Computed values

According to HSE06 hybrid DFT, La2CaAl (space group P4/mmm) (remark: doubtful: it includes the strain energy of another functional's geometry) has an energy of formation of -0.19 eV/atom.

At the DFT (PBEsol) level, SrCaSc2N2O2 (space group Pm) shows an energy of formation of -2.20 eV/atom.

According to vdW-DF3-opt2, BeLiKTe₂ (space group P3m1, no. 156) has an energy of formation of -0.75 eV/atom.

According to rVV10, H₄SnAs₂F₂ (space group C2/m, no. 12) has an energy of formation of -0.55 eV/atom.

According to DFT (PBEsol), Mg2Ti3Ag (space group P4/mmm) (remark: doubtful: it relaxed to a cell whose proportions differ from the given one's by over 8%) has an energy of formation of 0.23 eV/atom.

At the HSE06 hybrid DFT level, PtSrBaI (space group P2₁/m, no. 11) shows an energy of formation of -1.26 eV/atom.

According to r2SCAN+D3(BJ), KHCl₂ (space group R-3m, no. 166) has an energy of formation of -1.45 eV/atom.

At the LAK level, Ti4CuC2Sb (space group P-6m2) (remark: doubtful: it includes the strain energy of another functional's geometry) shows an energy of formation of -0.52 eV/atom.

According to HSE06 hybrid DFT, Sn₅S₄Se (space group R-3m, no. 166) has an energy of formation of -0.36 eV/atom.

At the HSE06 hybrid DFT level, AuCuGa2Se4 (space group I-4) shows an energy of formation of -0.53 eV/atom.

At the DFT (PBEsol) level, CdLi₂I₄ (space group C2/m, no. 12) shows an energy of formation of -1.08 eV/atom.

At the r2SCAN meta-GGA level, Pd₂SrP₂ (space group P4/mmm, no. 123) shows an energy of formation of -0.89 eV/atom.

According to DFT-LDA, ZrSi₃Ge₄ (space group R3m, no. 160) (remark: doubtful: it includes the strain energy of another functional's geometry) has an energy of formation of 0.15 eV/atom.

At the r2SCAN meta-GGA level, Zn₂CdSeTeS (space group Cm, no. 8) shows an energy of formation of -0.71 eV/atom.

At the r2SCAN meta-GGA level, BaSrLa2Pt8 (space group Immm) shows an energy of formation of -0.99 eV/atom.

According to AM05, MoMgN₂ (space group P6₃mc, no. 186) (remark: doubtful: it includes the strain energy of another functional's geometry) has an energy of formation of -0.79 eV/atom.

According to DFT (PBEsol), AgCuTlInS4 (space group I-4) has an energy of formation of -0.34 eV/atom.

According to r2SCAN meta-GGA, CuHg2GaSe2S2 (space group P1) has an energy of formation of -0.44 eV/atom.

According to r2SCAN+D3(BJ)-ATM, Mg2Pd3Sb (space group P-3m1) has an energy of formation of -0.67 eV/atom.

At the DFT-LDA level, Y₆O (space group P-31m, no. 162) (remark: doubtful: it includes the strain energy of another functional's geometry) shows an energy of formation of -0.91 eV/atom.

According to HSE06 hybrid DFT, MgScIrRh (space group F-43m) (remark: doubtful: it includes the strain energy of another functional's geometry) has an energy of formation of -0.94 eV/atom.

At the PET-MAD-S 1.6 (machine-learned potential) level, Ga₇P₅Sb₂ (space group R3m, no. 160) shows an energy of formation of -0.37 eV/atom.

At the PET-OMat-S+D3(BJ) (machine-learned potential) level, Be₂Cd₂S₃Se (space group R3m, no. 160) shows an energy of formation of -0.71 eV/atom.

At the r2SCAN+SOC level, Ga₅PSb₄ (space group Cm, no. 8) (remark: doubtful: it includes the strain energy of another functional's geometry) shows an energy of formation of -0.26 eV/atom.

According to MS-B86bl, TiP-type ZrP has an energy of formation of -1.43 eV/atom.

According to BLYP, Ga₆PtCa (space group P4/mmm, no. 123) (remark: doubtful: it includes the strain energy of another functional's geometry) has an energy of formation of -0.36 eV/atom.

At the r2SCAN meta-GGA level, Ge₄PbC₃ (space group P3m1, no. 156) shows an energy of formation of 0.82 eV/atom.

According to AM05, In10PN (space group P2/m) (remark: doubtful: it includes the strain energy of another functional's geometry) has an energy of formation of 0.08 eV/atom.

According to RPA@r2SCAN, HfV3C4 (space group Pm-3m) (remark: doubtful: it includes the strain energy of another functional's geometry) has an energy of formation of -0.48 eV/atom.

At the DFT-LDA level, SnCd₂GeN₄ (space group I-4, no. 82) shows an energy of formation of -0.17 eV/atom.

According to AM05, FeNaO₆Cl (space group P312, no. 149) has an energy of formation of -0.51 eV/atom.

According to HSE06 hybrid DFT, Zr₂TaCN₂ (space group Imm2, no. 44) has an energy of formation of -1.39 eV/atom.